Computed values

compound; space group; system; functional; remark; only stable charge [e]
4H-silicon carbide; -; complex formed by S on the C site and Sc on the Si site (SC–ScSi); HSE06; shallow levels aren't counted; 1
bixbyite indium(III) oxide; Ia3̄; complex formed by Sn on the In site and Sn on the In site (SnIn–SnIn); HSE06; shallow levels aren't counted; 2